According to r²SCAN, a Ga atom (bonded to 4 O; 3.73 Å from the defect) at an O vacancy holding one H (charge -1; as H on metal; the missing O was bonded to 2 Ga and 1 Zn; nearest metals Ga at 1.9 Å, Zn at 1.9 Å, Ga at 2.4 Å, Zn at 3.2 Å and Ga at 3.3 Å) in amorphous Ga-Zn oxide (Ga:Zn = 1:1) (remark: not checked against measurements; a learned potential made the glass; metals trap two of the electrons, and in HSE06 such forms are almost never as stable as charge +1; without the cell's charged background, about 0.2 eV higher per unit of positive charge; with the core hole its sign may differ) has an initial-state contribution to the Ga 1s binding energy shift from the average over Ga atoms in the defect-free film of 0.14 eV and an initial-state contribution to the Ga 1s binding energy shift, referenced to the same atom with no defect present of 0.04 eV.
According to r²SCAN, an O atom (bonded to 4 Zn; 2.64 Å from the defect) at an O vacancy (charge +2; the missing O was bonded to 1 In and 3 Zn; nearest metals Zn at 1.7 Å, In at 2.0 Å, Zn at 2.6 Å, Zn at 3.1 Å and Zn at 3.2 Å) in amorphous In-Zn oxide (In:Zn = 1:3) (remark: such values missed their lab check; a learned potential made the glass) has a nuclear quadrupole coupling constant C_Q of ¹⁷O of 1.43 MHz and a quadrupolar asymmetry parameter η_Q of 0.34.
According to transition-state theory on r²SCAN+rVV10, the reaction C4H10O3P* + H2 → BuPO3H2 + H* at a full inhibitor layer of butylphosphonic acid (bound by BuPO3H2 + OH* → PC4H10O3* + H2O; 3.4 per nm²) on amorphous TiO2 with 4.1 OH/nm² (1.46 nm² cell, gas at 10 Pa) (remark: this method missed its lab check on layers' densities and losses; one patch of a glass that a learned potential made) has an Arrhenius activation energy for product desorption into the gas phase at 250 °C of 1.50 eV, a log10 of the prefactor of desorption of the gaseous product in s⁻¹ at 250 °C of 20.7 and a log10(k_des/s⁻¹) of the gaseous product at 250 °C of 6.3.
At the transition-state theory on optB88-vdW//r²SCAN+rVV10 level, CF3C2H4SH adsorbed on amorphous Si3N4 with 4.3 NH2 and 4.3 NH per nm² (1.16 nm² cell, gas at 10 Pa) (remark: not checked against measurements; one patch of a glass that a learned potential made; the slab has a lower form) shows a log10 of the equilibrium site occupancy (fraction of sites) by the intact molecule at 250 °C, neglecting reactions of -5.8.
At the r²SCAN level, amorphous GeSe with one added Cu atom (charge +1, mean over cells' lowest sites) (remark: this method missed its lab check; a learned potential made the glass) shows a distance from Cu to its nearest neighbor of 2.34 Å.
According to HSE06-D3//r²SCAN+rVV10, WCl5 adsorbed on the bare a-InGaZnO4 surface (a = amorphous) (coverage 0.86 per nm², intact) (remark: not checked against measurements; partly dissociated, with a bond stretched by over 18%; one small patch, and a learned potential made the glass; a bond of the surface opens) has an E_ads (negative for stable adsorption) of -4.14 eV.
At the HSE06-D3(BJ)//r²SCAN+rVV10 with a CCSD(T) cluster correction level, the etch step (*Si)GeHCl2 + HF(g) + H2O(g) → *SiH + GeHCl2F(g) + H2O(g) (HF breaking the last Ge-Si back bond, with H2O as the proton's relay) on H-Si(111) surface with each top Si atom singly terminated (1.15 nm² cell) (remark: r2SCAN+rVV10 missed its lab check on barriers) shows an intrinsic activation barrier (referenced to the adsorbed reactants) of 2.49 eV, a ΔE‡ measured from the separated reactants of 1.79 eV and a reverse activation barrier with respect to the adsorbed final state of 2.11 eV.
According to RPBE//r²SCAN+rVV10, the ligand transfer F* + AlH(CH3)2 → H* + AlF(CH3)2, which hands H to a top Ga atom (originally bonded to 3 F and 2 O) on (010) surface of fluorinated β-Ga2O3, 11.6 F atoms/nm² (1.37 nm² cell) (remark: r2SCAN+rVV10 missed its lab check on barriers; a lower path may exist; the surface is metastable, as it has a lower form) has a ΔE‡ relative to the adsorbed state of 0.38 eV, an energy of the TS referenced to the separated reactants of -1.18 eV, a reverse barrier height referenced to the adsorbed products of -0.10 eV and an overall activation energy with desorption included, taken as the largest climb from any state to a later one of 0.48 eV.
According to r²SCAN ΔSCF on r²SCAN+rVV10 geometries, a surface Ni atom (bonded to H, 6 Al and 4 Ni; 0.2 Å below the adsorbate-free surface's top heavy atom; one of 3 alike) beside reacted trisilylamine (split into H7NSi3 (on Al and Ni) and 2 × H (on Ni)) on pristine NiAl (110) facet (coverage 1.08 per nm²) (remark: its lab check passed, but had no case like this; other products may be lower) has a Ni 2p3/2 binding energy (referenced to the Fermi level, calibrated to one measured line) of 852.83 eV, an E_B(Ni 2p3/2) − E_B(substrate Ni 2p3/2) of -0.04 eV, a Ni 2p3/2 BE shift from the substrate line (initial-state part only) of -0.15 eV and a final-state relaxation term in BE(Ni 2p3/2) − BE(substrate Ni 2p3/2) of 0.11 eV.
At the r²SCAN ΔSCF on r²SCAN+rVV10 geometries level, an O atom (in HO2; bonded to O, and to 2 Zr of the surface) of reacted H2O2 (split into HO2 (on Zr) and H (on O)) on bare monoclinic ZrO2(-111) (coverage 0.75 per nm²) (remark: its lab check passed, but had no case like this; other products may be lower; less sure, as electrons probably drifted into a level that the hole pulls down) shows an O 1s core-level binding energy (CLBE, from the surface's pre-adsorption vacuum level, aligned to one measured peak) of 537.18 eV, an E_B(O 1s) − E_B(substrate O 1s) of 2.03 eV and a final-state relaxation term in BE(O 1s) − BE(substrate O 1s) of 0.63 eV.
According to HSE06, a regular Si-Si bond with added H near the interface of nitrided SiO2 on Si(001) (1.2 Å into the Si from interface 1) (remark: one site in one model; this method missed its lab check) has a (+1/-1) charge transition level above the Si VBM of 0.83 eV.
At the r²SCAN on r²SCAN+rVV10 geometries level, the adsorbed product of the step O-H* + SiMe3(NMe2) → O-SiMe3* + HNMe2 on hydroxylated MgO(111), with 13.1 bridging OH per nm² (coverage 1.09 per nm²) (remark: the product may have lower forms) shows a change in vacuum level on adsorption (after minus before) of 0.63 eV.
At the rev-vdW-DF2 level, the elementary step Al(CH3)3* + ScCl3* → Al(CH3)3Cl* + ScCl2* on Al/Sc-terminated Al3Sc(111) (remark: this method missed its lab check; only an estimate, as no saddle converged) shows a reaction barrier referenced to the separately adsorbed reactants of 1.11 eV.
At the PBEsol on rescaled r²SCAN geometries level, a free-standing 0.55 nm diameter [001] nanowire of titanium disilicide (TiSi2) (space group Cmcm, #63) (6 atoms per repeat, as Ti2Si4) shows a highest atom-resolved magnetic moment of 0.60 μB, a minimum local magnetic moment (negative if antiparallel to the largest) of -0.01 μB and a summed site magnetic moments Σm_i per 6-atom cell of 1.16 μB.
At the ωB97M-V//ωB97X-D3(BJ) level, the gas-phase dissociative ionization e⁻ + Si(OH)(OtBu)3 → Si(OH)(OtBu)2⁺ + OtBu + 2 e⁻ (remark: not checked against measurements) shows a thermodynamic threshold energy at 0 K of 11.12 eV.
According to r²SCAN-D4//ωB97X-D3(BJ), the gas-phase dissociative ionization e⁻ + YCl3(NCMe) → YCl3 + MeCN⁺ + 2 e⁻ (NCMe: acetonitrile) (remark: not checked against measurements) has a thermodynamic threshold energy at 0 K of 13.02 eV.
At the PBEsol level, non-polar orthorhombic (Pbcn) HfO2 with Al on 6.25% of the cation sites, compensating vacancies on 1.56% of the O sites and uncompensated vacancies on 1.56% of the O sites (stress-free, one quasi-random Hf30Al2O62 cell) (remark: not checked against measurements) shows a pseudocubic lattice parameter, shortest axis of 4.895 Å, a middle pseudocubic lattice parameter of 5.161 Å and a longest edge of the pseudocubic cell of 5.646 Å.
According to PBEsol ΔSCF on r²SCAN+rVV10 geometries, an N atom (bonded to 3 C; one of 2 alike) of intact adsorbed 1,3-dimethylimidazol-2-ylidene on amorphous SiO2 with 4.1 Si-CH3 groups/nm² (coverage 0.69 per nm²) (remark: its lab check passed, but had no case like this; one small patch, and a learned potential made the glass) has a N 1s core-level binding energy (CLBE, from the surface's pre-adsorption vacuum level, aligned to one measured peak) of 406.58 eV.
According to rev-vdW-DF2, the band of the O-H stretch of OH bonded to two Al (the lower in wavenumber of 2 such; one mode per cell) at the reacting site after the step O-H* + O-HfCl3* → (O)2HfCl2* + HCl (earlier: HfCl4 binds at O-H and loses Cl as HCl) on α-Al2O3(0001) (hydroxylated, bridging OH: 15.3 nm⁻²) (1.4 nm² cell) (remark: such values missed their lab check in r2SCAN+rVV10; the product may have lower forms) has a harmonic frequency of 3650 cm^-1.
At the HSE06 on r²SCAN geometries level, an In atom (bonded to 4 O; to 5 O without the defect; 2.54 Å from the defect) at an O vacancy (charge +2; the missing O was bonded to 4 In; nearest metals In at 2.2 Å, In at 2.5 Å, In at 2.9 Å, In at 3.0 Å and In at 3.6 Å) in glassy In2O3 (remark: such values missed their lab check, which had only other elements; a learned potential made the glass) shows a C_Q (e²qQ/h) of ¹¹⁵In of 345 MHz.
At the HSE06 level, substitutional F on the O site in amorphous In-Ga-O (In:Ga = 1:1) (at an O site originally bonded to Ga at 1.83 Å, In at 2.11 Å, In at 2.16 Å) (remark: a learned potential made the glass; not checked against measurements; one site in one model; includes a lasting rearrangement of the glass) shows a charge-state transition level (1-/1+) under the CBM of -0.52 eV.
According to rev-vdW-DF2//r²SCAN+rVV10, the reaction PhNMe2 → C8H10N* + H* (by C-H scission, on the surface's metal atoms; PhNMe2 = N,N-dimethylaniline) on TiN(100) (clean surface) (1.16 nm² cell) (remark: not checked against measurements) has an energy of the adsorbed products relative to the separated reactants, with surface annealing of -0.12 eV.
At the rev-vdW-DF2 on r²SCAN+rVV10 geometries level, one Pd atom on free-standing graphene with a divacancy whose 4 rim atoms each carry one H (remark: not checked against measurements) shows an E_b for penetration through the sheet, from the landing site of 1.15 eV.
At the transition-state theory on HSE06-D3(BJ)//r²SCAN+rVV10 level, HfCl4 adsorbed on a full inhibitor layer of iodoethane (bound by EtI → C2H5* + I*; 1.7 per nm²) on amorphous HfO2 with 6.7 OH/nm² (1.19 nm² cell, gas at 10 Pa) (remark: not checked against measurements; one patch of a glass that a learned potential made; with estimated vibrations) shows a log10 of the equilibrium site occupancy (fraction of sites) by the intact molecule at 250 °C, neglecting reactions of 0.0.